First-principles data

We ran LDA on Sc4As3Te (Cmmm, orthorhombic) and found that its density of states within about 0.2 eV of the Fermi energy is 0.300 states/eV per atom.